Calculated properties

According to DFT-r2SCAN, interstitial Si at the C core of the Frank partial of vacancy type in SiC in P63mc (4H polytype, Burgers vector 1/4[0001], line along ⟨11-20⟩, fault plane (0001), lowest core structure found, one defect per 12.3 Å of line) (remark: this method missed its lab check in Si; may include the metastable core's own relaxation) has a segregation energy to the dislocation with E_F at VBM + 0.57 eV, sign chosen so that positive means attraction of 6.96 eV and a segregation energy to the dislocation with E_F at VBM + 1.74 eV, sign chosen so that positive means attraction of 8.37 eV.
At the DFT-r2SCAN level, Zn on Si's site at the 90° Shockley partial in Si in Fd-3m (Burgers vector 1/6⟨112⟩, line along ⟨110⟩, glide plane (111), core structure: glide set, with the double-period reconstruction, one defect per 15.4 Å of line) (remark: this method missed its lab check) shows a dislocation binding energy with the Fermi level at the middle of the band gap, positive if attractive, defect charge -1 in the bulk and 0 at the dislocation core of 0.80 eV, a defect–dislocation binding energy for q = 0, positive for attraction of 1.02 eV, a defect–dislocation binding energy for q = -1, positive for attraction of 0.76 eV and a defect–dislocation binding energy for q = -2, positive for attraction of 0.60 eV.